DFT results

amorphous SiO2 with 4.1 OH per nm², reaction O-H* + CoCp2 → O-Co(C5H5)* + CpH (CoCp2 = bis(cyclopentadienyl)cobalt), 1.45 nm² cell
functional: HSE06-D3(BJ)//r2SCAN+rVV10 with a ωB97M-V cluster correction
remark: r2SCAN+rVV10 missed its lab check on barriers; a spin crossing wasn't calculated; one patch of a glass that a learned potential made; other bonds change too; the slab has a lower form
apparent barrier (transition state vs. separated reactants): 0.36 eV

amorphous Si3N4 with surface densities of 4.3 NH2 and 4.3 NH per nm², reaction N-H* + Hf(NO3)4 → N-Hf(NO3)3* + HNO3 at a full inhibitor layer of acetic acid (bound by AcOH + NH2* → C2H3O2* + NH3; 4.3 per nm²), less one molecule per cell,, 1.16 nm² of surface per supercell
functional: r2SCAN+rVV10
remark: not checked against measurements; its edge-sharing tetrahedra may be unusually reactive; one patch of a glass that a learned potential made; the slab has a lower form
apparent barrier (transition state vs. separated reactants): -0.15 eV
activation energy from the adsorbed state: 1.32 eV
change in transition-state energy on inhibition, inhibited minus uninhibited, most favourable site on each surface: 0.63 eV
reaction energy to the adsorbed products, relative to the separated reactants: -0.93 eV
reaction energy from the separated reactants to the separated products: -0.28 eV

clean ruthenium (0001) surface, reaction Ti(NMe2)4 → Ti(NMe2)3* + NMe2* (Ti(NMe2)4 = tetrakis(dimethylamido)titanium) at a full inhibitor layer of bis(dimethylamino)dimethylsilane (bound by SiMe2(NMe2)2 → SiC6H17N2* + ½ H2; 1.9 per nm²), less one molecule per cell,, 1.57 nm² of surface per supercell
functional: r2SCAN+rVV10
remark: not checked against measurements; the inhibitors move aside, over an unknown barrier; the top may be a constrained point on the way into the layer
apparent barrier (transition state vs. separated reactants): -0.41 eV
change in transition-state energy on inhibition, inhibited minus uninhibited, most favourable site on each surface: 2.58 eV

a-Al2O3 with a surface OH coverage of 7.2 per nm², reaction O-[C3H9Si]* + Mo(NtBu)2(NMe2)2 → O-Mo(NtBu)2(NMe2)* + [C3H9Si]NMe2 (Mo(NtBu)2(NMe2)2 = bis(tert-butylimido)bis(dimethylamido)molybdenum) at a full inhibitor layer of (dimethylamino)trimethylsilane (bound by SiMe3(NMe2) + H* → SiC3H9* + C2H7N; 2.7 per nm²), less one molecule per cell,, 1.11 nm² of surface per supercell
functional: optB88-vdW//r2SCAN+rVV10
remark: not checked against measurements; one patch of a glass that a learned potential made; the slab has a lower form
apparent barrier (transition state vs. separated reactants): 0.25 eV
reaction energy to the adsorbed products, relative to the separated reactants: -0.24 eV
reaction energy from the separated reactants to the separated products: -0.19 eV